First-principles data

According to optB88-vdW on rev-vdW-DF2 geometries, an ordered monolayer of the phosphonic acid C8H19O3P (R-PO(OH)2 → RPO3* + H2, R = octyl) on bare Mo(110) (4.09 molecules per nm², 2 per cell) (remark: not checked against measurements; noisy by about 0.05 eV) has a bare-surface work function Φ_0 of 4.85 eV. At the optB88-vdW on rev-vdW-DF2 geometries level, an ordered monolayer of the phosphonic acid C12H27O3P (R-PO(OH)2 → RPO3* + H2, R = dodecyl) on unmodified ruthenium (0001) (coverage 4.54 molecules nm⁻², 2 per surface cell) (remark: not checked against measurements; noisy by about 0.05 eV) shows a bare-surface work function Φ_0 of 5.32 eV.